[HSE06 hybrid DFT] OsGa2 [Fddd]: computed smallest direct gap = 1.601 eV
[DFT (PBEsol)] Co2PtNi [Amm2, orthorhombic], -4.5% biaxial strain in the (100) plane (remark: doubtful): mean in-plane stress, positive in tension = -27.53 GPa
[r2SCAN meta-GGA] Sr3Al3Si2SbO14 [P321], +1.5% biaxial strain in the (0001) plane: energy relative to the unstrained cell = 2.915 meV/atom, mean in-plane stress, positive in tension = 2.652 GPa
[EAM (force field)] NiAg3Al3 [R3m, rhombohedral] (remark: without LO-TO splitting): highest zone-center phonon frequency = 278 cm⁻¹